Simulation summary

gas-phase ion-pair formation e⁻ + AlH2(vinyl) → AlH(vinyl)⁺ + H⁻ + e⁻ / r2SCAN-D4//ωB97X-D3(BJ) (remark: not checked against measurements) / thermodynamic threshold (T = 0 K): 9.55 eV
gaseous WCl3(OH)⁺, doublet, cation of: trichloro(hydroxo)tungsten / ωB97X-D3(BJ) / Hirshfeld charge on W: 0.76 e / Hirshfeld charge q(Cl) per atom: 0.06 e / hydroxo ligand Hirshfeld charge q(OH): 0.06 e / Hirshfeld N_α − N_β for the W atom: 0.72 / unpaired spin population on each chlorine from Hirshfeld analysis: 0.08 / Hirshfeld spin population on the hydroxo ligand: 0.04
amorphous mixed oxide of indium, gallium and zinc in the atomic proportions 4:2:3, Ga atom (bonded to 4 O; 3.29 Å from the defect) at an O vacancy holding one H (charge +1; as H on metal; the missing O was bonded to 3 In and 1 Zn; nearest metals In at 2.1 Å, In at 2.3 Å, Zn at 2.3 Å, In at 2.4 Å and Zn at 3.2 Å) / r2SCAN (remark: such values missed their lab check; a learned potential made the glass) / quadrupole interaction constant C_Q of the ⁷¹Ga nucleus: 16.5 MHz / asymmetry parameter η of the electric field gradient tensor: 0.69
wurtzite GaN, (0001) film at +1% biaxial strain, lowest unconstrained path found for polarization reversal in 48 formula units / r2SCAN+rVV10 / volume per cation at the transition state: 23.32 Å3 / lattice parameter ratio c/a of the transition-state structure: 1.630 / computed energy gap (at the transition state): 2.14 eV
amorphous In-Ga-Zn oxide (In:Ga:Zn = 2:1:2), O atom (of a hydroxyl; neighbours Zn at 1.93 Å (which has 4 O), Zn at 2.07 Å (4 O), In at 2.43 Å (5 O); H at 0.979 Å; 0.98 Å from the defect) at interstitial H (charge +1; as a hydroxyl; nearest metals Zn at 2.4 Å, Zn at 2.5 Å, In at 2.8 Å, Ga at 3.0 Å and In at 3.1 Å) / r2SCAN with half a core hole (remark: such values missed their lab check; a learned potential made the glass) / O K-edge XANES onset shift (same atom, with defect minus without): 2.16 eV / O K-edge XANES centroid shift (same atom, with defect minus without): 1.21 eV
cleavage of adsorbed CHCHCHC into adsorbed CCHCHC and one H adatom on the Si-terminated (021) face of TiSi2 in the C49 structure (lattice constants ordered a < c < b) / r2SCAN+rVV10//rev-vdW-DF2 (remark: not checked against measurements) / reaction energy at infinite separation of the adsorbed species: -0.16 eV
isolated Na⁰–As⁰ atom pair, pair energy minus the sum of the isolated-atom energies, lowest state found / scalar-relativistic MP2 (remark: not checked against measurements) / interaction energy at a separation of 0.2 Å: 6959.6 eV / interaction energy at a separation of 0.25 Å: 4422.6 eV / interaction energy at a separation of 0.3 Å: 2898.8 eV / interaction energy at a separation of 0.35 Å: 1966.3 eV / interaction energy at a separation of 0.4 Å: 1375.4 eV / interaction energy at a separation of 0.45 Å: 990.7 eV
α-cristobalite SiO2(101) with 4.9 single silanols per nm², band of the antisymmetric Si-Cl stretch of Cl bonded to Si (2 modes per cell) at the reacting site after the step O-H* + Si(nPr)Cl3 → O-SiCl3* + C3H8, 1.6 nm² cell / r2SCAN+rVV10 (remark: the product may have lower forms) / bond length averaged over the stretching bonds: 2.024 Å / bond-projected interatomic force constant in Cartesian coordinates: 15.8 eV/Å²
otherwise H-covered Si(001)-2×1, band of the bend of GeH bonded to Ge and Si (the higher in wavenumber of 2 such; one mode per cell) at the reacting site after the step GeH3* → GeH* + H2(g) (at the two atoms of one dimer (Ge-GeH3 and Ge-H)), 2.4 nm² cell / rev-vdW-DF2 (remark: the product may have lower forms) / harmonic vibrational wavenumber ν̃: 628 1/cm
wurtzite BeO (P63mc), C on Be's site, charge -4, C relaxed off the site, like an interstitial beside a vacancy, no free-carrier scattering, 1e20 defects/cm³ / HSE06 (partly with r2SCAN force constants) + T-matrix and Boltzmann transport (remark: the same calculation in r2SCAN missed its lab check on dopants that give free carriers; the defect's scattering is probably a little low) / κ_lat perpendicular to c at 300 K: 94.4 W/mK / c-axis lattice thermal conductivity κ_L at 300 K: 97.6 W/mK
O vacancy with 2 of its neighboring O swapped for 2 N, near the a-HfO2/a-In2O3 interface, 1.3 Å deep in a-In2O3, measured from interface 1 / HISS (remark: one site in one model; a metastable level in HSE06; the glass itself may hold the carrier; the same calculation in HSE06 missed its lab check) / (+1/0) charge transition level above the VBM of amorphous In2O3: 2.40 eV
amorphous Ta2O5 surface bearing 4.7 OH groups per nm², reaction O-H* + Zr(NMe2)4 → O-Zr(NMe2)3* + HNMe2 (first ligand exchange), 1.27 nm² supercell / RPBE//r2SCAN+rVV10 (remark: not checked against measurements; one patch of a glass that a learned potential made; other bonds change too) / overall reaction energy, from separated reactants to separated products: -0.58 eV / desorption energy of the volatile product: -0.49 eV
elementary step CH3CH(C)NC(CH3)N* + * → CH3C(N)N* + CH3CHC* on Co(0001) / r2SCAN+rVV10//rev-vdW-DF2 (remark: the same calculation in rev-vdW-DF2 missed its lab check) / reaction barrier measured from the adsorbed reactant: 0.47 eV
overlayer of CH3C on Al-terminated Al3Ta(110), supercell area of 1.4 nm² / rev-vdW-DF2 (remark: not checked against measurements) / average formation energy per adsorbed species at 0.7 per square nanometre, relative to CH4 and H2 in the gas phase: 2.04 eV / average formation energy per adsorbed species at 2.9 per square nanometre, relative to CH4 and H2 in the gas phase: 2.03 eV / average formation energy per adsorbed species at 4.3 per square nanometre, relative to CH4 and H2 in the gas phase: 2.05 eV / average formation energy per adsorbed species at 5.7 per square nanometre, relative to CH4 and H2 in the gas phase: 2.21 eV
gaseous ZrCl2⁻, doublet, anion of: zirconium dichloride / ωB97X-D3(BJ) / distance between the central Zr atom and a coordinating Cl atom: 2.417 Å / Cl-Zr-Cl bond angle: 180 degrees
gaseous BMe(NMe2)2, name: bis(dimethylamino)(methyl)borane / PBE0-D3(BJ)//ωB97X-D3(BJ) / vertical ionization energy: 7.43 eV
aqueous oxidation of the Si-Si bond of SiH(SiH3)2-SiH3 (a cluster model of silicon) by H2O2 with H3O⁺, concerted oxidation pathway, 3 extra explicit waters, 1 mol L⁻¹ pre-associated etchant / ωB97M-V/C-PCM//B3LYP-D4 (remark: this method missed its lab check) / ΔG_RC relative to isolated reactants (T = 25 °C): 29.5 kJ mol⁻¹ / Gibbs energy of the transition state relative to the separated reactants (2 Si-O bonds form, Si-Si breaks, O-O breaks and 2 H transfers, 25 °C): 141.2 kJ/mol / Gibbs energy ΔG of the post-reactive complex relative to the reactants at infinite separation (25 °C): -470.8 kJ mol⁻¹
hydroxylated m-ZrO2(-111), bridging OH coverage 4.5 nm⁻², reaction MoO2Cl2 → MoO2Cl* + Cl*, surface cell area 1.33 nm² / r2SCAN+rVV10 (remark: not checked against measurements; other bonds change too) / reaction energy from the separated reactants to the adsorbed products: -2.53 eV
ion-pair production in the gas phase (e + NbF2Cl3 → NbFCl3⁺ + F⁻ + e) / ωB97M-V//ωB97X-D3(BJ) (remark: not checked against measurements) / thermodynamic threshold (T = 0 K): 9.33 eV
WC (P-6m2), Mg on W's site, rich limits set by the pure elements or spontaneous vacancies, ignoring other compounds / optB86b-vdW on r2SCAN geometries (remark: not checked against measurements; may not be converged with the cell's size) / Mg impurity formation energy in the W-rich limit, referenced to bulk Mg: 4.00 eV / Mg impurity formation energy in the C-rich limit, referenced to bulk Mg: 3.51 eV
C3H3NS binding to [In(H2O)6]³⁺ in water (giving [In(C3H3NS)(H2O)5]³⁺ + H2O), ligand, in any protonation state: thiazole / ωB97M-V/SMD//B3LYP-D4 with no outer waters (remark: this method missed its lab check; the method's mean absolute error on like measurements is 8.1 log units) / log K for binding at 25 °C: 2.1 / standard reaction free energy ΔG° at 25 °C: -11.9 kJ mol⁻¹
a-InGaO (In:Ga = 1:1), In atom (bonded to 6 O at 2.08 to 2.42 Å), defect-free, melt-quenched sample 4 / r2SCAN (remark: such values missed their lab check, which had only other elements; a learned potential made the glass) / ¹¹⁵In C_Q: -269 MHz / asymmetry parameter η of the electric field gradient tensor: 0.15
amorphous Al2O3 with 7.2 F per nm², surface F atom (bonded to Al; 1.0 Å above the adsorbate-free surface's top heavy atom) beside intact adsorbed BF3, coverage 0.90 per nm² / HSE06 ΔSCF on r2SCAN+rVV10 geometries (remark: its lab check passed, but had no case like this; one small patch, and a learned potential made the glass; the surface is metastable, as it has a lower form; a bond of the surface opens) / fluorine 1s ionisation energy referred to the adsorbate-free surface's vacuum level after calibration against a single measured line: 691.18 eV
amorphous gallium zinc oxide (1:1 Ga:Zn) with one O replaced by N, oxygen position formerly bound to one gallium (1.91 Å) and three zinc atoms (1.98, 2.00, 2.02 Å) / HISS (remark: a learned potential made the glass; not checked against measurements, and a related check on crystals missed; one site in one model) / (+/−) transition level below the conduction band: 1.21 eV / (+/−) transition level above the valence band: 2.25 eV
gaseous Ni(CO)(PMe3), name: carbonyl(trimethylphosphine)nickel / ωB97M-V without VV10//ωB97X-D3(BJ) / electric dipole moment: 5.41 D
Al substituting for Ru at the Σ5 (310)[001] symmetric tilt grain boundary in CsCl-type RuAl, one antisite atom per 0.84 nm² / r2SCAN (remark: not checked against measurements) / segregation energy at the most stable site, relative to a substitutional site in bulk RuAl (negative = favorable segregation): -1.10 eV
amorphous mixed oxide of indium, gallium and zinc in the atomic proportions 2:2:1, O atom (bonded to 2 In and 2 Ga; 3.57 Å from the defect) at interstitial H (charge +1; as a hydroxyl; nearest metals Ga at 2.4 Å, In at 2.6 Å, In at 2.7 Å, In at 3.0 Å and Ga at 3.3 Å) / LAK on r2SCAN geometries (remark: such values missed their lab check; a learned potential made the glass; includes a lasting rearrangement of the glass) / ¹⁷O C_Q: 3.08 MHz
reactant complex of the gas-phase abstraction Mo(PhEt)2 + OH → Mo(cyclo[C(CHCH3)CHCHCHCHCH])(PhEt) + H2O, doublet; PhEt: ethylbenzene / PBE0-D3(BJ)//ωB97X-D3(BJ) (remark: not checked against measurements) / H_rel (298 K, separated reactants as zero): -105.4 kJ mol⁻¹
molecular N2 at an interstitial site in a-In-Zn-O (In:Zn atomic ratio 2:1), at a site beside a void where it rests at charge 0 as an N2 molecule, with N bonded to Zn at 2.14 Å, and N bonded to Zn at 2.24 Å, Fermi level at the conduction band minimum, against N2 gas / HISS (remark: a learned potential made the glass; not checked against measurements; without dispersion; one site in one model) / energy required to form the defect in charge state 0: 1.65 eV
amorphous In-Ga-Zn oxide (In:Ga:Zn = 1:1:2), In atom (neighbours O at 2.03, 2.09, 2.13 and 2.19 Å; nearest metal In at 3.05 Å; 2.3 Å from the defect) at an O vacancy (charge +1; the missing O was bonded to 2 In and 2 Zn; nearest metals Zn at 2.0 Å, In at 2.1 Å, In at 2.3 Å, Zn at 2.4 Å and In at 3.2 Å) / r2SCAN (remark: not checked against measurements; a learned potential made the glass; this method's Ga and In couplings were 30 to 70% too small in two measured radicals; the isotropic part lacks core polarization; this form is never the stable one in HSE06) / isotropic part of the ¹¹⁵In hyperfine tensor: 489 MHz / smallest-magnitude principal value of the ¹¹⁵In hyperfine tensor: 475 MHz / ¹¹⁵In HFCC (intermediate-magnitude principal component): 480 MHz / ¹¹⁵In hyperfine coupling tensor principal component (largest in magnitude): 512 MHz
antipolar Pbca HfO2 (001) slab in vacuum (6 cation layers), bare slab, lateral cell dimensions optimized, areas based on the original cut, indices in the 10.0 × 5.2 × 5.0 Å basis / r2SCAN+rVV10 (remark: not checked against measurements) / cation interlayer distance d_1,2, counted from the surface and averaged over the two sides of the slab: 2.272 Å / cation interlayer distance d_2,3, counted from the surface and averaged over the two sides of the slab: 2.573 Å / cation interlayer distance d_3,4, counted from the surface and averaged over the two sides of the slab: 2.522 Å
orthorhombic Ta2Bi2SrO9 (Cmc21, #36), indium on the strontium site / r2SCAN with HSE06 band edges (remark: this method missed its lab check) / highest stable charge q: 1 e / lowest value of q among the stable charge states: -1 e